Calculated properties

crystal & space group & case & method & result \\
\hline
K₂IrOs₃O₁₂ & C2 & 193Ir Mössbauer spectrum & r2SCAN meta-GGA & chemical isomer shift of Ir relative to iridium metal -0.78 mm/s \\
Cu₃TiCl₂F₆ & P-1 & - & r²SCAN+U & average Bader charge of Cu 0.90 e; average Bader charge of Ti 2.59 e; average Bader charge of Cl -0.55 e; average Bader charge of F -0.70 e \\
EuGeF₆ & Fm-3m & - & r2SCAN meta-GGA & volume 18.8 Å³ per atom \\
V₁₃Al₃ & Amm2 & - & r2SCAN meta-GGA & volume 14.0 Å³ per atom \\
Sr₄Ga₂Si₅ & P2/m & - & r2SCAN meta-GGA & reflectance dip wavelength 700 nm; reflectivity at the dip 41 % \\
ZrTiTaNb & F-43m & - & r2SCAN meta-GGA & density of states at the Fermi level 1.25 per eV per atom \\
AgMnTe₂ & R-3m & - & r2SCAN meta-GGA & enthalpy of formation -0.30 eV per atom \\
C₁₈H₂₆Cl₂N₂ & P-1 & - & r²SCAN+rVV10 & m*_h (∥ [1−10]) 1.6 m_e \\